HSE06 hybrid DFT gives Ti2Ir2BiSb (space group P-4m2) a frequency of the lowest Γ-point optical mode (negative values denote imaginary frequencies) of 81.65 cm⁻¹.
PBEsol+DMFT predicts that TiNb3CN3 (space group Pm-3m) has a maximum PM-phase persistent d-shell moment of 0.097 μB, a maximum instantaneous local moment of a d shell of 1.612 μB and a quasi-particle mass in units of the bare band mass of 1.120.
PET-MAD-S 1.6 (machine-learned potential) gives Tl2CdZnF6 (space group P4/mmm) (pressure: 2 GPa) a volume per atom of 15 Å3/atom.
GAM gives Cs2Zn2AsSb (space group P-6m2) a frequency of the lowest Γ-point optical mode (negative values denote imaginary frequencies) of 33.47 cm⁻¹.
LC-ωPBE+SOC predicts that Pb2CdS2Se (space group Cm) (+1% biaxial strain in the (001) plane) has a calculated Eg of 4.9 eV.
EAM (force field) predicts that TaNi5 (space group P-62m) (-1.5% uniaxial deformation along [0001]) (remark: without LO-TO splitting) has a highest-frequency Γ mode without LO–TO splitting of 314 cm⁻¹.
r²SCAN+rVV10 predicts that TaNbCo10 (space group C2/m) has a net magnetization of 1.1 μ_B/atom.
HSEsol+SOC predicts that TiTa2C2 (space group Immm) has a volume per atom of 12 Å3/atom.
r2SCAN meta-GGA gives potassium hexafluorobromate (KBrF6) (space group R-3) a volume per atom of 15 Å3/atom.
optB86b-vdW predicts that Li2InCl3 (space group Immm) has a calculated Eg of 2.9 eV.
DFT (PBEsol) predicts that aluminum monoxycarbide (Al2CO) (space group P-4m2) ((001) in-plane biaxial strain of +1.5%) has an E_strained − E_unstrained of 3.229 meV atom⁻¹ and a mean biaxial stress (tension positive) of 3.135 GPa.
PET-OMat-S (machine-learned potential) gives CaSrGe (space group F-43m) a frequency of the lowest Γ-point optical mode (negative values denote imaginary frequencies) of 131.6 cm⁻¹, an average lattice thermal conductivity at room temperature of 2.561 W/(m K) and an isotopically pure lattice thermal conductivity κ_pure at room temperature, averaged over x, y and z of 2.585 W/(m K).